First-principles data

Crystal; Symmetry; Theory; Result
Pb3BiO6; R-3; r2SCAN; "ρ 9.646 g cm⁻³; average nearest-neighbor distance 2.275 Å; lattice parameter along the a axis 6.072 Å; cell length c 14.99 Å; ⟨d⟩ from the Pb site to its 6 NNs 2.469 Å"
CIAs; Pmmn, orthorhombic; HSE06+D3; theoretical minimum vertical band gap 3.623 eV